According to r²SCAN+U, double perovskite Y2NiRuO6 has an effective density of states in the valence band at 300 K of 1.4e+20 cm⁻³, a valence-band separation E$_{v1}$ − E$_{v2}$ within the VBM spin channel of 0.00 eV and an absolute energy difference between the majority- and minority-spin VBMs of 0.59 eV. At the r²SCAN+U level, AmVSi$_{2}$O$_{7}$ in No. 5 shows an effective density of states in the valence band at 300 K of 3.9e+20 cm⁻³, a valence-band separation E$_{v1}$ − E$_{v2}$ within the VBM spin channel of 0.29 eV and an absolute energy difference between the majority- and minority-spin VBMs of 2.34 eV. At the r²SCAN+U level, InVF6 in R-3 shows an effective density of states in the valence band at 300 K of 2e+21 cm⁻³ and a valence-band separation E$_{v1}$ − E$_{v2}$ within the VBM spin channel of 0.00 eV. At the DFT (r2SCAN) level, Eu2Si5N8 in Pmn21 shows an effective density of states in the valence band at 300 K of 1.7e+21 cm⁻³, a valence-band separation E$_{v1}$ − E$_{v2}$ within the VBM spin channel of 0.00 eV and an absolute energy difference between the majority- and minority-spin VBMs of 2.56 eV. At the DFT (r2SCAN) level, ordered Ta$_{0.5}$Nb$_{1.5}$P$_{3}$O$_{12}$ in No. 146 shows an effective density of states in the valence band at 300 K of 4.8e+20 cm⁻³ and a valence-band separation E$_{v1}$ − E$_{v2}$ within the VBM spin channel of 0.01 eV. At the r²SCAN+U level, Li$_{5}$Ni$_{3}$Ti$_{2}$O$_{10}$ in No. 2 shows an effective density of states in the valence band at 300 K of 3.1e+20 cm⁻³, a valence-band separation E$_{v1}$ − E$_{v2}$ within the VBM spin channel of 0.12 eV and an absolute energy difference between the majority- and minority-spin VBMs of 0.63 eV. At the r²SCAN+rVV10 level, Rb$_{2}$NpCl$_{6}$ in No. 225 shows an effective density of states in the valence band at 300 K of 6.3e+20 cm⁻³, a valence-band separation E$_{v1}$ − E$_{v2}$ within the VBM spin channel of 0.00 eV and an absolute energy difference between the majority- and minority-spin VBMs of 1.25 eV. According to r²SCAN+U+rVV10, Rb3VBr7 in Cm has an effective density of states in the valence band at 300 K of 1.2e+20 cm⁻³, a valence-band separation E$_{v1}$ − E$_{v2}$ within the VBM spin channel of 0.00 eV and an absolute energy difference between the majority- and minority-spin VBMs of 0.07 eV. At the r²SCAN+U level, LiMn2(P2O7)2 in P1 shows an effective density of states in the valence band at 300 K of 1.6e+20 cm⁻³, a valence-band separation E$_{v1}$ − E$_{v2}$ within the VBM spin channel of 0.60 eV and an absolute energy difference between the majority- and minority-spin VBMs of 0.79 eV. According to r²SCAN+U, tavorite LiCr(PO$_{4}$)F has an effective density of states in the valence band at 300 K of 2.1e+20 cm⁻³, a valence-band separation E$_{v1}$ − E$_{v2}$ within the VBM spin channel of 0.24 eV and an absolute energy difference between the majority- and minority-spin VBMs of 0.97 eV. At the DFT (r2SCAN) level, Gd$_{3}$(SeO$_{3}$)$_{4}$F in No. 186 shows an effective density of states in the valence band at 300 K of 6.7e+19 cm⁻³, a valence-band separation E$_{v1}$ − E$_{v2}$ within the VBM spin channel of 0.04 eV and an absolute energy difference between the majority- and minority-spin VBMs of 0.05 eV. According to r²SCAN+rVV10, CsAgNpSe$_{3}$ in No. 63 has an effective density of states in the valence band at 300 K of 5e+19 cm⁻³, a valence-band separation E$_{v1}$ − E$_{v2}$ within the VBM spin channel of 0.02 eV and an absolute energy difference between the majority- and minority-spin VBMs of 0.16 eV. According to r²SCAN+U, SrCaMnF$_{6}$ in No. 149 has an effective density of states in the valence band at 300 K of 1e+21 cm⁻³, a valence-band separation E$_{v1}$ − E$_{v2}$ within the VBM spin channel of 0.00 eV and an absolute energy difference between the majority- and minority-spin VBMs of 2.60 eV. At the r²SCAN+U level, BaCoPuO$_{6}$ in No. 163 shows an effective density of states in the valence band at 300 K of 1.4e+20 cm⁻³, a valence-band separation E$_{v1}$ − E$_{v2}$ within the VBM spin channel of 0.00 eV and an absolute energy difference between the majority- and minority-spin VBMs of 0.02 eV. At the r²SCAN+U level, Sr2ScCrO6 in C2/m shows an effective density of states in the valence band at 300 K of 1.3e+20 cm⁻³, a valence-band separation E$_{v1}$ − E$_{v2}$ within the VBM spin channel of 0.48 eV and an absolute energy difference between the majority- and minority-spin VBMs of 0.28 eV. According to r²SCAN+U+rVV10, K$_{2}$Co(C$_{2}$O$_{4}$)$_{2}$·6H$_{2}$O in No. 14 has an effective density of states in the valence band at 300 K of 9.5e+20 cm⁻³, a valence-band separation E$_{v1}$ − E$_{v2}$ within the VBM spin channel of 0.00 eV and an absolute energy difference between the majority- and minority-spin VBMs of 0.10 eV.